- monoclinic HfO2, substitutional Sc impurity at the Hf site neighboring the Cu interstitial, net spin 0 μB at charge 0 and 1 μB at charge -1, in a metastable form at charge 0: DFT-HSE06 (remark: one charge is never the lowest (negative U); such values missed their lab check) relaxation energy (charge 0, from the geometry of charge -1) 1.26 eV, Huang Rhys factor (charge 0, from the geometry of charge -1) 35, effective phonon energy (charge 0, along the 0/-1 configuration coordinate) 31 meV, effective phonon energy (charge -1, along the 0/-1 configuration coordinate) 29 meV
- wurtzite GaN (P63mc), Ge on Ga's site next to Li on Ga's site, net spin 2 μB at charge +1 and 1 μB at charge 0: HISS (remark: such values missed their lab check) relaxation energy (charge +1, from the geometry of charge 0) 0.80 eV, Huang Rhys factor (charge +1, from the geometry of charge 0) 19, effective phonon energy (charge +1, along the +1/0 configuration coordinate) 37 meV, relaxation energy (charge 0, from the geometry of charge +1) 0.93 eV, Huang Rhys factor (charge 0, from the geometry of charge +1) 19, effective phonon energy (charge 0, along the +1/0 configuration coordinate) 46 meV
- α-quartz O2Si (P3_221), substitutional P impurity at the Si site neighboring a vacant Si site, net spin 1 μB at charge -2 and 0 μB at charge -3, in a metastable form at charge -2: DD-r²SCAN (remark: one charge is never the lowest (negative U); an unsure charge correction; such values missed their lab check) relaxation energy (charge -2, from the geometry of charge -3) 1.45 eV, Huang Rhys factor (charge -2, from the geometry of charge -3) 48, effective phonon energy (charge -2, along the -2/-3 configuration coordinate) 25 meV, relaxation energy (charge -3, from the geometry of charge -2) 1.47 eV, Huang Rhys factor (charge -3, from the geometry of charge -2) 46, effective phonon energy (charge -3, along the -2/-3 configuration coordinate) 26 meV
- hexagonal La2O3 (P-3m1), Fe on La's site, net spin 4 μB at charge -1 and 3 μB at charge -2: DD-r²SCAN (remark: it has rearranged away from the named sites; from an extrapolated curve; such values missed their lab check) relaxation energy (charge -2, from the geometry of charge -1) 1.53 eV
- monoclinic Ga2O3, substitutional C impurity at the O site neighboring the H interstitial, on the O site with 3 Ga neighbours at a mean 1.91 Å, net spin 0 μB at charge +3 and 1 μB at charge +2, in a metastable form at charge +3: DFT-HSE06 (remark: it has rearranged away from the named sites; one charge is never the lowest (negative U); such values missed their lab check) relaxation energy (charge +3, from the geometry of charge +2) 1.65 eV, Huang Rhys factor (charge +3, from the geometry of charge +2) 47, effective phonon energy (charge +3, along the +3/+2 configuration coordinate) 31 meV, relaxation energy (charge +2, from the geometry of charge +3) 1.56 eV, Huang Rhys factor (charge +2, from the geometry of charge +3) 45, effective phonon energy (charge +2, along the +3/+2 configuration coordinate) 31 meV
- cubic AsGa, antisite As on the Ga sublattice neighboring a vacant Ga site, net spin 0 μB at charge -1 and 1 μB at charge -2: DD-r²SCAN (remark: such values missed their lab check) relaxation energy (charge -1, from the geometry of charge -2) 0.17 eV, Huang Rhys factor (charge -1, from the geometry of charge -2) 9.5, effective phonon energy (charge -1, along the -1/-2 configuration coordinate) 17 meV, relaxation energy (charge -2, from the geometry of charge -1) 0.16 eV, Huang Rhys factor (charge -2, from the geometry of charge -1) 9.4, effective phonon energy (charge -2, along the -1/-2 configuration coordinate) 16 meV
- bixbyite In2O3 (Ia-3), interstitial N, net spin 2 μB at charge +1 and 1 μB at charge 0: DFT-HSE06 (remark: such values missed their lab check) relaxation energy (charge +1, from the geometry of charge 0) 1.14 eV, Huang Rhys factor (charge +1, from the geometry of charge 0) 31, effective phonon energy (charge +1, along the +1/0 configuration coordinate) 33 meV, effective phonon energy (charge 0, along the +1/0 configuration coordinate) 38 meV
- tetragonal rutile O2Sn, substitutional Cu impurity at the Sn site, net spin 2 μB at charge -1 and 1 μB at charge -2: HISS (remark: such values missed their lab check) relaxation energy (charge -1, from the geometry of charge -2) 0.92 eV, Huang Rhys factor (charge -1, from the geometry of charge -2) 16, effective phonon energy (charge -1, along the -1/-2 configuration coordinate) 54 meV, relaxation energy (charge -2, from the geometry of charge -1) 0.98 eV, Huang Rhys factor (charge -2, from the geometry of charge -1) 17, effective phonon energy (charge -2, along the -1/-2 configuration coordinate) 51 meV